r2SCAN+SOC gives KHgTlCl6 in P312 (remark: doubtful: it includes the strain energy of another functional's geometry) an E_form of -1.1 eV per atom. OFR2 gives Nb₂Ta₂SSe₇ in P3m1, No. 156 a DOS within ~0.4 eV of E_F of 0.519 states/eV per atom. PET-OMat-S (machine-learned potential) gives WCo₄Al₃ in I4/mmm, No. 139 an E_form of -0.4 eV per atom. PET-OMAD-S (machine-learned potential) predicts that Y₄AuAsSe₂ in Imma, No. 74 has an incompressibility of 78 GPa. DFT (PBEsol) gives Na₂ReF₆ in P3̄m1, No. 164 (remark: without LO-TO splitting) a top zone-centre optical mode of 620 cm^-1. DFT (PBEsol) predicts that BaSeF6 in C2 (on the lattice of BaSF6) has a calculated direct gap E_g,dir of 4.731 eV. DFT (PBEsol) predicts that AgNi in P4/mmm, No. 123 (remark: doubtful) has a 589 nm reflectivity of 54.42 % and an absorption index k at 589 nm of 3.077. hybrid DFT (HSE06) gives tetragonal molybdenum monoboride (under uniaxial strain of -3% in the [001] direction) a DOS within ~0.2 eV of E_F of 0.273 states/eV per atom, an E_strain of 15.68 meV per atom and a σ_uniaxial (tensile > 0) of -16.70 GPa.